[HSE06 ΔSCF on r2SCAN+rVV10 geometries] bare (-111) surface of monoclinic HfO2, I atom (bonded to Hf) of intact adsorbed HfI4, surface coverage 0.76 nm⁻² (remark: its lab check passed, but had no case like this): I 3d5/2 BE (vs. E_vac of the adsorbate-free surface, one-point calibration to experiment) = 624.13 eV
[PBEsol ΔSCF on r2SCAN+rVV10 geometries] bare α-Al2O3(0001), I atom (bonded to Ti, and to Al of the surface; I-Ti 3.14 Å, I-surface Al 2.61 Å; one of 2 alike) of intact adsorbed TiI4, coverage 0.73 per nm² (remark: its lab check passed, but had no case like this; partly dissociated, with a bond stretched by over 18%; at best metastable, as a reacted form is lower): I 3d5/2 BE (vs. E_vac of the adsorbate-free surface, one-point calibration to experiment) = 624.53 eV
[HSE06 ΔSCF on r2SCAN+rVV10 geometries] dimerized Si(100) (2×1) fully covered by OH/H pairs, one per dimer, with the OH groups in line along one side of the row, I atom (bonded to Ti; one of 4 alike) of intact adsorbed TiI4, surface coverage 0.85 nm⁻² (remark: its lab check passed, but had no case like this; the surface is metastable, as it has a lower form; less sure, as electrons probably drifted into a level that the hole pulls down): I 3d5/2 BE (vs. E_vac of the adsorbate-free surface, one-point calibration to experiment) = 624.24 eV